{"compound": "B2 AlPd", "space_group": "Pm-3m", "method": "mBEEF", "average DOS within approximately ±0.4 eV of the Fermi level [states/eV per atom]": 0.321}
{"compound": "(110) SnZnCa surface", "space_group": "F-43m", "system": "4.7 Å film", "method": "DFT-HSE06", "remark": "doubtful", "average DOS within approximately ±0.2 eV of the Fermi level [states/eV per atom]": 0.208}
{"compound": "CdAg3RbC6N6", "space_group": "P312", "system": "neutral C vacancy (V_C), 34-atom cell", "method": "DFT-r2SCAN", "mean outward displacement of first-shell atoms from the defect site [Å]": -0.518, "largest displacement of a host atom [Å]": 0.657}
{"compound": "(100) RuNb3 surface", "space_group": "Immm", "system": "9.6 Å film", "method": "DFT-PBEsol", "WF [eV]": 4.12}